| Formula | System | Functional | Remark | Result |
|---|---|---|---|---|
| amorphous SiO2 with 4.1 OH per nm² | reaction O-[C6H15Si]* + MoCl5 → O-MoCl4* + [C6H15Si]Cl at a full inhibitor layer of (tert-butyl)(dimethylamino)dimethylsilane (bound by SiMe2(tBu)(NMe2) + H* → SiC6H15* + C2H7N; 2.1 per nm²), less one molecule per cell,, 1.45 nm² cell | r²SCAN+rVV10 | not checked against measurements; one patch of a glass that a learned potential made; the slab has a lower form | transition-state energy (relative to the separated reactants) 1.08 eV; activation barrier (from the adsorbed state) 1.86 eV; reaction energy (from the separated reactants to the adsorbed products) -0.46 eV; reaction energy (from the separated reactants to the separated products) 0.25 eV |
| amorphous InGaZnO4 with 6.9 OH per nm² | reaction O-SiH3* + H2O → O-SiH2(OH)* + H2 (co-reactant's ligand exchange; following O-H* + SiH3(NiPr2) → O-SiH3* + HNiPr2; the grafted Si is bonded to one O of the surface), 1.16 nm² cell | RPBE//r²SCAN+rVV10 | not checked against measurements; one patch of a glass that a learned potential made | adsorption energy before reaction (negative if bound) -0.20 eV; reaction energy (from the separated reactants to the separated products) -0.23 eV; reaction energy (from the separated reactants to the separated products, at the best site found) -0.80 eV; reaction energy (from the separated reactants to the adsorbed products, before desorption) -0.21 eV; desorption energy of the gaseous product -0.03 eV |